Simulation summary

CaLiLuIn (space group F-43m); SevenNet-l3i5 (machine-learned potential); lowest ω$_{opt}$(Γ) (< 0 if imaginary): 73.52 cm-1
orthorhombic barium copper arsenide (BaCuAs$_{2}$) (space group No. 63); DFT (r2SCAN); electronic density of states near the Fermi level (within about 0.2 eV): 0.308 states/eV per atom
trigonal GeAlSbSe (space group No. 156); r2SCAN+D3(BJ); lowest ω$_{opt}$(Γ) (< 0 if imaginary): 56.40 cm-1
hexagonal Nb$_{4}$InC$_{2}$S (space group No. 187); DFT (PBEsol); lowest ω$_{opt}$(Γ) (< 0 if imaginary): 76.98 cm-1; ρ$_{ph}$(300 K) in the ab plane: 15.07 μΩ cm; phonon contribution to the c-axis resistivity at 300 K: 77.47 μΩ cm; λ$_{e}$-ph: 0.357; mean free path l$_{e}$ of conduction electrons at 300 K: 7.386 nm